Calculated properties

Compound, Case, Method, Remark, "Surface excess energy per unit area relative to the parent crystal, averaged over both sides [J m⁻²]", Energy measured from that of the bulk P21/c monoclinic structure [meV per cation], Absolute vacuum-level difference between the two surfaces [eV]
a free-standing (010) film of 2 cation layers cut from non-polar orthorhombic (Pbcn) ZrO2, "indexed on a 5.0 × 5.6 × 5.2 Å cell, bare", LDA on r²SCAN+rVV10 geometries, "not checked against measurements; the Pbcn crystal isn't quite a minimum; the film left that phase as it relaxed, and what it became depends on the search", 1.360, 1304.3, 0.00